amorphous SiO2 of low density, one HCl molecule, at one cell's bottleneck, in a ring of 8 Si and 8 O atoms, centred 2.79 Å from the nearest atom of the undisturbed glass, closest contact H to O 1.77 Å by transition-state theory on r²SCAN+rVV10 (remark: not checked against measurements; the glass is a bond-switching model; the top is approximate, as no saddle converged; uncertain by an order of magnitude or more; a real film may be far more permeable) -> base-10 logarithm of the gas permeability of that cell in mol/(m·s·Pa) at 200 °C in the dilute limit -14.7, base-10 logarithm of the gas permeability of that cell in mol/(m·s·Pa) at 400 °C in the dilute limit -14.8, base-10 logarithm of the gas permeability of that cell in mol/(m·s·Pa) at 900 °C in the dilute limit -14.7
porous organosilicate glass (SiCOH) with two methyl groups to three Si (modelled as Si27C18O45H54), one HF molecule by transition-state theory on r²SCAN on r²SCAN+rVV10 geometries (remark: not checked against measurements; the glass is a bond-switching model; may hold only below about 10^4 Pa; uncertain by an order of magnitude or more; a real film may be far more permeable; in some cells the top is approximate, as no saddle converged, or a lower path may be missing, or one of the path's saddles is unconfirmed, so the barrier may be too low) -> dilute-gas permeability at 25 °C (log10 of the value in mol/(m s Pa), median of 5 cells) -11.5